DFT results

Q: What does optB88-vdW//rev-vdW-DF2 give for the reaction SiCl2I2* → SiCl2I* + I* on Si/Ti-terminated C54-TiSi2(131) (axes a < b < c) (remark: not checked against measurements; an adsorbate has partly split)?
A: The reaction energy with each species adsorbed separately is -1.36 eV.

Q: What does transition-state theory with Eckart tunneling on r²SCAN-D4//ωB97X-D3(BJ) give for the gas-phase reaction Ga(CH3)3 + H2O2 → Ga(CH3)2(OOH) + CH4 (remark: the same calculation in ωB97M-V missed its lab check on rates)?
A: The common logarithm of the high-pressure limiting rate coefficient in cm³ molecule⁻¹ s⁻¹ at 100 °C is -15.7, the common logarithm of the high-pressure limiting rate coefficient in cm³ molecule⁻¹ s⁻¹ at 200 °C is -15.3, the common logarithm of the high-pressure limiting rate coefficient in cm³ molecule⁻¹ s⁻¹ at 300 °C is -15.0 and the common logarithm of the high-pressure limiting rate coefficient in cm³ molecule⁻¹ s⁻¹ at 400 °C is -14.7.

Task: estimate the HSE06 ΔSCF on r²SCAN+rVV10 geometries result for a C atom (in C6H17HfN2; bonded to 3 H and C; one of 2 alike) of the adsorbed product of the step O-Hf(NEtMe)3* → O-HfH(NEtMe)2* + MeN=CHMe (earlier: Hf(NEtMe)4 binds at O-H and loses NEtMe as HNEtMe) on surface-hydroxylated m-HfO2(-111) (2.3 OH_t and 2.3 OH_br per nm²) (θ = 0.76 nm⁻²) (remark: not checked against measurements; the product may have lower forms).
Answer: C 1s binding energy shift relative to C bonded to 3 H and one C in gas-phase Hf(NEtMe)4 -0.11 eV

Task: estimate the r²SCAN+rVV10 result for a cluster of 4 Mn atoms on TiN(111) where the next N layer is replaced in full by NH (lowest-energy structure found, unreacted with the surface) (remark: this method missed its lab check; rests on an intact structure that is metastable against reacting with the surface; an idealized termination).
Answer: −E_form per atom of the adsorbed cluster, relative to isolated adatoms (positive = stable) 0.03 eV, ΔE for detaching one adatom to infinite separation on the surface -0.10 eV, binding energy per atom relative to free atoms (positive = bound) 2.32 eV and fragmentation energy into adsorbed clusters of 2 and 2 atoms -0.20 eV

Q: What does PBEsol on HSE06 geometries give for B substituting for Si in Si2N2O [Cmc2_1] (charge 0, spin 1/2, about C1 symmetry, nucleus: Si with 1 O at 1.61 Å and 3 N at 1.69 to 1.81 Å, 1.81 Å from the atom with the most spin, mean of 2 alike) (remark: the isotropic part lacks core polarization)?
A: The ²⁹Si isotropic hyperfine coupling constant is 17.7 MHz and the anisotropic part b of the silicon-29 hyperfine interaction (where A∥ = a + 2b) is 0.20 MHz.

Task: estimate the HSE06-D3(BJ)//r²SCAN+rVV10 result for the etch step (*Si)SiCl3 + Cl(g) → *Si• + SiCl4(g) (Cl• breaking the last Si-Si back bond; once the site has reacted with 2 Cl2) on Si(100)-(2×1), with one Cl on each dimer atom (1.18 nm² cell) (remark: not checked against measurements; includes the strain of a crowded layer; its electronic state is in doubt).
Answer: energy to desorb the gaseous product 0.41 eV

Q: What does rev-vdW-DF2 give for the reaction CH3CHC(O)CHCCHC* → CH2CHC(O)CHCCHC* + H* on Ru(0001) (remark: this method missed its lab check)?
A: The E_a from the adsorbed reactant is 0.33 eV.

Q: What does r²SCAN ΔSCF on r²SCAN+rVV10 geometries give for a C atom (in C6H16HfN2; bonded to 3 H and N; one of 2 alike) of the adsorbed product of the step O-H* + O-Hf(NEtMe)3* → (O)2Hf(NEtMe)2* + HNEtMe (earlier: Hf(NEtMe)4 binds at O-H and loses NEtMe as HNEtMe) on OH-terminated α-cristobalite SiO2(101) bearing 4.9 single Si–OH groups per square nanometer (θ = 0.61 nm⁻²) (remark: not checked against measurements; the product may have lower forms)?
A: The change in C 1s binding energy from its value for C bonded to 3 H and one N in tetrakis(ethylmethylamido)hafnium(IV) vapour is 0.48 eV, the carbon 1s chemical shift (initial-state part only) vs. C bonded to 3 H and N in gas-phase tetrakis(ethylmethylamino)hafnium is 0.79 eV and the C 1s core-level shift (final-state part only) vs. C bonded to 3 H and N in gas-phase tetrakis(ethylmethylamino)hafnium is -0.31 eV.